- NaCl-type TbAs, positive charge carriers (holes): r2SCAN + spin-orbit coupling (remark: The undoped crystal's own electrons and holes change the coefficient by 10 μV/K or more up to 10²⁰ per cm³ at 300 K, up to 10²¹ at 600 K and up to 10²¹ at 900 K, and the second set's often at heavier doping and lower temperature too. Those values, of which some even have their sign reversed, hang on the overlap, and on giving electrons and holes the same relaxation time. r2SCAN can close a real gap. In the DFT code and without spin-orbit coupling, HSE06 gives these bands no gap) Seebeck coefficient at 300 K (doping 1e+18 per cm³) -7 μV/K, Seebeck coefficient at 300 K (doping 1e+19 per cm³) -7 μV/K, Seebeck coefficient at 300 K (doping 1e+20 per cm³) -6 μV/K, Seebeck coefficient at 300 K (doping 1e+21 per cm³) 11 μV/K
- BaCaTaN₃ (Cmcm), electrons in the conduction band: r2SCAN + spin-orbit coupling highest power factor over relaxation time (300 K) 7.5 ×10¹⁰ W/(m K² s), highest power factor over relaxation time (600 K) 21 ×10¹⁰ W/(m K² s), highest power factor over relaxation time (900 K) 39 ×10¹⁰ W/(m K² s)
- Bi2W2O9 (Pbcn), at 300 K: r2SCAN meta-GGA lattice thermal conductivity (a) 1.2 W/(m K), lattice thermal conductivity (b) 2.1 W/(m K), lattice thermal conductivity (c) 2.7 W/(m K)
- In₅As₃S₃ (Pmm2): r2SCAN + spin-orbit coupling (remark: The undoped crystal's own electrons and holes change the coefficient by 10 μV/K or more up to 10¹⁸ per cm³ at 900 K, and the second set's often at heavier doping and lower temperature too. Those values hang on the gap, and on giving electrons and holes the same relaxation time. r2SCAN usually makes a gap too narrow. HSE06 gives these bands a gap of 0.98 eV) undoped Seebeck coefficient (600 K) -236 μV/K, undoped Seebeck coefficient (900 K) -195 μV/K
- BaMnBiF (P4/nmm), at 300 kelvin: r2SCAN+rVV10 lattice thermal conductivity 4.1 W/(m K), isotopically pure lattice thermal conductivity 4.1 W/(m K), lattice thermal conductivity in 100 nm grains 2.6 W/(m K), lattice thermal diffusivity 2.6 mm²/s, isochoric heat capacity 1.58 MJ/(m³ K), heat capacity weighted anharmonic linewidth percent of frequency 1.5
- In₂SiS₃ (P-1): r2SCAN+rVV10 mean phonon frequency (In) 60 cm-1, mean phonon frequency (Si) 384 cm-1, mean phonon frequency (S) 227 cm-1
- LaRu₂B₂ (Fddd): r2SCAN meta-GGA phonon energy below which half of the resistivity at 77 K lies 12 meV
- MgHgTe2 (R3m), holes: r2SCAN + spin-orbit coupling (remark: The undoped crystal's own electrons and holes change the coefficient by 10 μV/K or more up to 10¹⁸ per cm³ at 600 K and up to 10¹⁹ at 900 K, and the second set's often at heavier doping and lower temperature too. Those values, of which some even have their sign reversed, hang on the gap, and on giving electrons and holes the same relaxation time. r2SCAN usually makes a gap too narrow. HSE06 gives these bands a gap of 0.74 eV) Seebeck coefficient at 300 K (doping 1e+18 per cm³) 384 μV/K, Seebeck coefficient at 300 K (doping 1e+19 per cm³) 209 μV/K, Seebeck coefficient at 300 K (doping 1e+20 per cm³) 104 μV/K, Seebeck coefficient at 300 K (doping 1e+21 per cm³) 27 μV/K